DFT results

zinc-blende InP (space group F-43m), interstitial Cr; r²SCAN+rVV10; nearest-neighbor Cr-P distance (charge state +2): 2.47 Å
zinc-blende AlP, Cr_{Al}; DD-RSH-CAM; nearest-neighbor Cr-P distance (charge state +1): 2.39 Å; magnitude of the Cr displacement from its lattice site for defect charge +1: 0.08 Å; nearest-neighbor Cr-P distance (charge state 0): 2.40 Å; magnitude of the Cr displacement from its lattice site for defect charge 0: 0.09 Å; nearest-neighbor Cr-P distance (charge state -1): 2.43 Å; magnitude of the Cr displacement from its lattice site for defect charge -1: 0.01 Å
In4AsP3 (space group P-43m), interstitial Cr, an ordered alloy; DD-RSH-CAM; nearest-neighbor Cr-P distance (charge state +2): 2.49 Å; nearest-neighbor Cr-P distance (charge state +1): 2.55 Å